Computed values

DFT (PBE) gives K3Au2 [P-3m1] a magnetic moment per atom of 0.00 μB per atom. DFT (PBE) gives CoO2 [P-3m1, no. 164] a magnetic moment per atom of 0.00 μB per atom. DFT (PBE) gives Hf3N4 [P2/m] a magnetic moment per atom of 0.00 μB per atom. r2SCAN meta-GGA gives Pt2MoW [P4/mmm, no. 123] a magnetic moment per atom of 0.00 μB per atom. r2SCAN meta-GGA predicts that TlGd3N [Pm-3m, no. 221] has a magnetic moment per atom of 4.39 μB per atom. HSE06+D3 predicts that AlFrHBr3 [P21/c, no. 14] has a magnetic moment per atom of 0.00 μB per atom. r2SCAN meta-GGA predicts that Cr4MnCdS8 [F-43m, no. 216] has a magnetic moment per atom of 0.50 μB per atom. r2SCAN+U predicts that ReMoBa2O6 [Fm-3m, no. 225] has a magnetic moment per atom of 0.10 μB per atom. r2SCAN+rVV10 gives AlGaBi2O6 [R3, no. 146] a magnetic moment per atom of 0.00 μB per atom. r2SCAN meta-GGA gives BeCrN2 [P63mc] a magnetic moment per atom of 0.00 μB per atom. r2SCAN meta-GGA predicts that Mn7O12 [P-1, no. 2] has a magnetic moment per atom of 0.00 μB per atom. r2SCAN meta-GGA predicts that Ni2Sc3Te2 [P-3m1, no. 164] has a magnetic moment per atom of 0.00 μB per atom. r2SCAN meta-GGA predicts that SiO2 [Cc, no. 9] has a magnetic moment per atom of 0.00 μB per atom. DFT (PBE) gives spinel MgIn2O4 [Fd-3m] a magnetic moment per atom of 0.00 μB per atom. r2SCAN meta-GGA gives AgTe [Pmmn] a magnetic moment per atom of 0.00 μB per atom. r2SCAN+rVV10 predicts that UTaO5 [P2221] has a magnetic moment per atom of 0.00 μB per atom.